Within PET-OMat-S (machine-learned potential), YCuZnGa2 (I4mm) is found to have a shear modulus (Hill average) of 34.43 GPa, a Young's modulus (Hill average) of 90.48 GPa, an elastic constant C11 of 118.8 GPa, an elastic constant C12 of 48.48 GPa, an elastic constant C13 of 71.67 GPa and an elastic constant C33 of 110.8 GPa.